{"formula": "zinc-blende Al0.75Sc0.25N co-doped with 8.33% Ti on the cation sublattice and 8.33% C on the anion sublattice", "case": "fully relaxed, single Al32Sc12Ti4C4N44 SQS", "xc": "HSE06 on r2SCAN+rVV10 geometries", "remark": "this method missed its lab check", "calculated band gap (counting any defect levels) [eV]": 3.10}
{"formula": "non-defective Si-N bond near the Si3N4-on-Al0.25Ga0.75N interface (polar faces)", "case": "1.1 Å into the amorphous Si3N4 from interface 2, the N face, (000-1), of Al0.25Ga0.75N against Si3N4, total charge 0, reaction: Si-N + HF → Si-F + H-N", "xc": "RPBE", "remark": "one path at one site in one model; the bonds that change differ from those named; may include a change elsewhere in the stack; not checked against measurements", "EIS relative to neutral site + HF(g) [eV]": 0.10, "ΔETS vs. neutral site + HF(g) [eV]": 3.42, "final-state energy, EFS, with the bare neutral site and HF in the gas phase as the energy zero [eV]": 0.46}
{"formula": "the reaction SiH(CH3)3* → Si(CH3)3* + H* on Ru(0001) precovered with 1.3 hfac per nm²", "case": "1.59 nm² cell, hfac: hexafluoroacetylacetonate", "xc": "harmonic transition-state theory on rev-vdW-DF2", "remark": "this method missed its lab check on clean surfaces' barriers; any barrier to entering the layer is left out; no saddle was found on the path; may be too fast, as any rise to the separated fragments isn't counted", "common logarithm of the reaction probability per surface collision from the gas phase at 300 °C, layer blocking not included": 0.0}
{"formula": "gas-phase reaction In(OiPr) → InH + Me2CO", "xc": "transition-state theory on PBE0-D3(BJ)//ωB97M-V", "remark": "not checked against measurements; the saddle lies below the separated products", "log10[k∞(200 °C)/s⁻¹]": 0.2, "log10[k∞(300 °C)/s⁻¹]": 2.5}
{"formula": "aqueous conversion of [Zr(C4H2O4)(OH)2(H2O)2] (distorted octahedral, singlet, ligand bound by 2 carboxyl O) to [Zr(C4H2O4)(OH)2(H2O)5] (square antiprismatic, singlet, ligand bound by 1 carboxyl O)", "case": "balanced by liquid water; ligand, in any protonation state: maleate", "xc": "ωB97M-V/SMD//B3LYP-D4 with no outer waters", "remark": "not checked against measurements", "Gibbs energy change under standard-state conditions at 25 °C [kJ mol⁻¹]": 42.9}
{"formula": "the reaction CCCC(CF)O* → CCCC(C)O* + F* on Al/Cu-terminated η2-CuAl(001) (axes b < c < a)", "xc": "rev-vdW-DF2", "remark": "not checked against measurements; the surface itself rearranges", "ΔE of reaction with adsorbates at infinite separation [eV]": -2.14}
{"formula": "gaseous ZnEt2(OMe2)", "case": "name: (dimethyl ether)diethylzinc", "xc": "binary-encounter-Bethe (BEB) theory on G0W0 levels//ωB97X-D3(BJ)", "remark": "not checked against measurements", "total electron-impact ionization cross section Q_ion(70 eV) [Å²]": 23.6, "total electron-impact ionization cross section Q_ion(100 eV) [Å²]": 23.3, "total electron-impact ionization cross section Q_ion(200 eV) [Å²]": 19.1, "total electron-impact ionization cross section Q_ion(500 eV) [Å²]": 11.6, "total electron-impact ionization cross section Q_ion(1000 eV) [Å²]": 7.23}
{"formula": "amorphous In-Ga-Zn-O (In:Ga:Zn = 1:4:1)", "case": "Ga atom (bonded to 5 O; 3.44 Å from the defect) at an O vacancy (charge 0; the missing O was bonded to 1 In, 1 Ga and 1 Zn; nearest metals In at 2.3 Å, Zn at 2.3 Å, Ga at 2.6 Å, Ga at 2.6 Å and Zn at 3.2 Å)", "xc": "LAK on r2SCAN geometries", "remark": "such values missed their lab check; a learned potential made the glass; it may ionize in a larger cell; includes a lasting rearrangement of the glass", "⁷¹Ga NMR quadrupolar coupling parameter C_Q [MHz]": -17.6}
{"formula": "polar o-phase (Pca21) ZrO2 (101) film with 8 layers of metal ions and vacuum on both sides", "case": "polar axis along c, 2 H2O adsorbed on each surface and 1 H⁺ transferred from the positive to the negative surface per 37 Å² cell", "xc": "PBEsol on r2SCAN+rVV10 geometries", "remark": "not checked against measurements; the bare film is only metastable", "energy change per cell on H2O uptake, relative to the bare film (negative if favourable) [eV]": -7.363}
{"formula": "H_i defect in amorphous In-Zn oxide, cation ratio In:Zn = 1:2", "case": "mean over samples, Fermi level at the conduction band minimum, against ½H2", "xc": "HISS", "remark": "a learned potential made the glass; the activation energy is too high, to judge by measurements", "E_form,min + E_mig (long-range), charge +1 [eV]": 0.32}
{"formula": "a-InGaO (In:Ga = 2:1)", "case": "In atom (bonded to 6 O; to 5 O without the defect; 2.76 Å from the defect) at interstitial H (charge -1; as a hydroxyl; nearest metals In at 2.6 Å, In at 2.8 Å, In at 2.8 Å, In at 2.8 Å and Ga at 2.8 Å)", "xc": "HSE06 on r2SCAN geometries", "remark": "such values missed their lab check, which had only other elements; a learned potential made the glass; metals trap two of the electrons, and in HSE06 such forms are almost never as stable as charge +1; includes a lasting rearrangement of the glass", "¹¹⁵In quadrupolar coupling constant C_Q [MHz]": 124}
{"formula": "Ge on Si's site near the interface of SiO2 on Si0.75Ge0.25(001) strained to Si", "case": "at a depth of 2.2 Å in amorphous SiO2 from interface 1, 4-fold coordinated by O", "xc": "DFT-r2SCAN", "remark": "one site in one model; shallow levels aren't counted", "q (E_VBM ≤ EF ≤ E_CBM, Si0.75Ge0.25) [e]": 0.00}
{"formula": "zinc blende InP", "sg": "F-43m, No. 216", "case": "Ga dopant on a P site (Ga_P), charge 0, spin 1, about C3v symmetry, nucleus: P with 4 In at 2.53 to 2.56 Å, 4.34 Å from the atom with the most spin, mean of 3 alike", "xc": "DFT-HSE06", "remark": "the ground state is unsure; the isotropic part lacks core polarization", "³¹P A-tensor principal component of least magnitude [MHz]": 1.67, "³¹P hyperfine parameter Ayy (principal value of intermediate magnitude) [MHz]": 3.01, "largest-magnitude principal value of the ³¹P hyperfine tensor [MHz]": 17.8}
{"formula": "the second transition state in the aqueous oxidation of the Si-H bond of Si(OSiH3)(SiH3)2-H (a cluster model of silicon's native oxide) by H2O2 with HF", "case": "3 further explicit waters, etchant at 1 mol/L, its parts already together, multistep oxidation; at this point: H-O forms, Si-H breaks, O-O breaks and H transfer", "xc": "B3LYP-D4/C-PCM", "r(Si–H_leaving) [Å]": 1.611, "unsigned wavenumber of the imaginary mode [1/cm]": 693}
{"formula": "amorphous InGa3Zn2O8 capped with amorphous Al2O3", "case": "Al atom (bonded to 4 O at 1.73 to 1.86 Å; 1.9 Å from the defect's centre; 0.2 Å into the amorphous InGa3Zn2O8 from the interface) at N on O's site with added H (charge +4; spin moment 2 μB; 0.4 Å into the amorphous InGa3Zn2O8 from the interface) in a stack", "xc": "PBEsol ΔSCF on HSE06 geometries", "remark": "atoms' shifts narrowly missed their lab check; one small model of the interface; includes a wider rearrangement of the stack; an unsure alignment; the frozen core made Al's shifts 12% off in test molecules", "contribution of initial-state effects to the aluminum 2p XPS shift compared with the same atom without the defect [eV]": 0.15, "final-state term of ΔEB(Al 2p) relative to the same atom in the defect-free model [eV]": 0.07}
{"formula": "Si-terminated C49-TiSi2(021) with one Ti atom 4.5 Å below the surface replaced by Ir", "case": "a<c<b cell choice", "xc": "BEEF-vdW on rescaled rev-vdW-DF2 geometries", "remark": "the same calculation in rev-vdW-DF2 missed its lab check on pure metals; the real surface would probably be partly covered by its own adatoms", "Ir_Ti defect formation energy with chemical potentials from solid Ir and solid Ti [eV]": 2.13}
{"formula": "α-cristobalite SiO2(101) with 4.9 single silanols per nm²", "case": "C atom (in C10H10O3Sc; bonded to H and 2 C; C-C 1.35 to 1.47 Å) of the adsorbed product of the step O-Sc(C5H5)2* + O3 → O-Sc(C5H5)(C5H5O3)* (earlier: ScCp3 binds at O-H and loses Cp as CpH), coverage 0.61 per nm²", "xc": "HSE06 ΔSCF on r2SCAN+rVV10 geometries", "remark": "not checked against measurements; the product may have lower forms", "core-level C 1s binding-energy shift (relative to C bonded to H, 2 C and Sc in gaseous ScCp3) [eV]": 0.32}
{"formula": "InGaZnO4", "sg": "P2/m, No. 10", "case": "vacancy–W complex (V_Zn–W_In), Ga and Zn ordered in rows, charge 0, spin 1/2, on the In site with 6 O at a mean 2.19 Å, about C1 symmetry, nucleus: In with 6 O at 2.15 to 2.22 Å, 3.32 Å from the atom with the most spin", "xc": "PBEsol on HSE06 geometries", "remark": "sensitive to the k-mesh; rough, as it's sensitive to the k-mesh; the isotropic part lacks core polarization", "¹¹⁵In isotropic hyperfine constant [MHz]": 303, "axial component of the ¹¹⁵In hyperfine tensor, (A∥ − a_iso)/2 [MHz]": 2.48}
{"formula": "short-circuited capacitor of tetragonal P4mm PbTiO3 (001) between a SrO-terminated SrRuO3(001) bottom electrode and a Pt(001) top electrode", "case": "TiO2-ended film 17 cation planes thick, cubic perovskite SrRuO3 and fcc Pt in-plane matched to the film, abrupt single-domain, polarization pointing down, plane numbering increasing along P", "xc": "r2SCAN+rVV10", "remark": "not checked against measurements", "avg. cation Bader charge, cation plane no. 1 [e]": 2.23, "avg. cation Bader charge, cation plane no. 2 [e]": 1.44, "avg. cation Bader charge, cation plane no. 3 [e]": 2.30, "avg. cation Bader charge, cation plane no. 4 [e]": 1.43, "avg. cation Bader charge, cation plane no. 5 [e]": 2.30, "avg. cation Bader charge, cation plane no. 6 [e]": 1.43}
{"formula": "Zn/W co-doped zinc-blende GaN (25% Zn and 8.33% W, as fractions of cation sites)", "case": "fully relaxed, single Ga32Zn12W4N48 SQS", "xc": "r2SCAN+rVV10", "remark": "not checked against measurements", "cell parameter a [Å]": 4.538}
{"formula": "beta-Ga2O3 (010) (clean surface)", "case": "C atom (in C2H6N; bonded to 3 H and N; one of 2 alike) of the adsorbed product of the step Hf(NMe2)4 → Hf(NMe2)3* + NMe2*, coverage 0.73 × 10¹⁴ cm⁻²", "xc": "PBEsol ΔSCF on r2SCAN+rVV10 geometries", "remark": "not checked against measurements; the surface is metastable, as it has a lower form; the product may have lower forms", "core-level shift of C 1s, referenced to C bonded to 3 H and N in isolated Hf(NMe2)4, mean of 8 such atoms [eV]": 0.30}
{"formula": "vitreous MgAl2O4", "case": "reaction Al-O + HF → Al-F + H-O of one molecule with one Al-O bond, product, at a typical 1.73 Å Al–O bond, attacked Al bonded to 4 O, leaving O to 2 Al and 2 Mg at 118°, 127° and 130° to the bond", "xc": "r2SCAN+rVV10", "remark": "a learned potential made the glass; other bonds change too; the molecule falls apart with no barrier; the attacked bond doesn't fully break", "QTAIM charge of the attacked Al center [e]": 2.51, "leaving O Bader charge [e]": -1.51, "net Bader charge on the reacting molecule's F [e]": -0.90, "QTAIM charge of the transferred H atom [e]": 0.60}
{"formula": "(0001)-oriented beta-Si3N4 with surface concentrations of 6.0 NH2/nm2 and 6.0 NH/nm2", "case": "reaction N-H* + GeF4 → N-GeF3* + HF (first ligand exchange), slab area 1.50 nm² per cell", "xc": "r2SCAN+rVV10", "highest occupied level of the slab relative to the vacuum level after the reaction and removal of any gaseous product [eV]": -5.03, "lowest unoccupied eigenvalue of the final-state slab (E_vac = 0, any gas-phase product removed) [eV]": -1.53, "outward dipole of the supercell after the reaction and removal of any gaseous by-product, minus that of the pre-reaction surface [e Å]": -0.65}
{"formula": "amorphous In-Ga oxide (In:Ga = 1:5)", "case": "O atom (bonded to 3 Ga; 3.26 Å from the defect) at an O vacancy holding one H (charge +1; as H on metal; the missing O was bonded to 1 In and 2 Ga; nearest metals Ga at 2.0 Å, In at 2.1 Å, Ga at 3.0 Å, Ga at 3.1 Å and Ga at 3.6 Å)", "xc": "DFT-r2SCAN", "remark": "such values missed their lab check; a learned potential made the glass", "¹⁷O quadrupolar coupling constant C_Q [MHz]": 5.52, "EFG asymmetry parameter η": 0.15}